Calculated properties

When P at the Si position (site 10 of 10) in SnSi10C (Pm, monoclinic) (substituted fraction x = 1/40) is calculated with GFN1-xTB (tight binding), the calculated HOMO-LUMO energy gap ΔEHL is 0.000 eV.